Calculations on the Zr5Si3C (21-30) surface in P6_3/mcm with DFT (r2SCAN) yield a surface energy of 2.0 J/m².
With DFT (r2SCAN), we obtain for the (211) surface of AgCuZnSiSe4 in I-4 a surface energy of 0.5 J/m².
Calculations on the (02-1) surface of Pd3Au3Zn2Al4 in P1 with DFT (r2SCAN) yield a surface energy of 1.1 J/m².
With DFT (r2SCAN), we obtain for the InGa3Ge2S2 (102) surface in P222_1 a surface energy of 0.7 J/m².
With DFT (r2SCAN), we obtain for the Y6In2HfN9 (11-23) surface in P-31m a surface energy of 1.4 J/m².
Calculations on the (20-1) surface of PdCr2O6 in P2/m with DFT (r2SCAN) yield a surface energy of 1.1 J/m².
With DFT (r2SCAN), we obtain for the (310) surface of Mg4HgS5 in I-4 a surface energy of 0.7 J/m².
Calculations on the MnTi2O4 (021) surface in Pnnm with DFT (r2SCAN) yield a surface energy of 1.3 J/m².
With r²SCAN+D4, we obtain for the LaSbSe4 (001) surface in P2_1/m a surface energy of 0.3 J/m².
With DFT (r2SCAN), we obtain for the SrZn11 (001) surface in I4_1/amd a surface energy of 1.1 J/m².
Calculations on the Cs3WAsSe3 (001) surface in Pnma with DFT (r2SCAN) yield a surface energy of 0.2 J/m².
With DFT (r2SCAN), we obtain for the Zr30BeIn4CBi18 (0001) surface in P31m a surface energy of 1.0 J/m².